[PBEsol on r2SCAN+rVV10 geometries] free-standing (101) slab of nonpolar orthorhombic (Pbcn) Hf0.5Zr0.5O2 with 8 cation layers, 2 H2O adsorbed on each side of the slab per 41 Å² cell, Hf and Zr on alternating planes, indexed to a 4.9 × 5.7 × 5.2 Å bulk cell (remark: the same calculation in r2SCAN+rVV10 missed its lab check; it may have no barrier to the lower form; only metastable): surface energy (mean of both faces, relative to the crystal and free H2O at 0 K) = 0.24 J/m^2
[one-shot HSE06 on r2SCAN+rVV10 orbitals and geometries] unsupported (001) nanosheet comprising 6 cationic layers of antipolar Pbca-ZrO2, indexed with a = 10.1 Å, b = 5.3 Å, c = 5.1 Å, coverage of 2 HF per 53 Å² on each surface (remark: not checked against measurements): surface energy (mean of both faces, relative to the crystal and free HF at 0 K) = 0.08 J/m^2, relative energy ΔE taking the bulk m-phase (P21/c) and isolated HF at 0 K as zero = 76.8 meV per cation, parent-crystal ΔE vs. bulk monoclinic (P21/c) = 54.5 meV per cation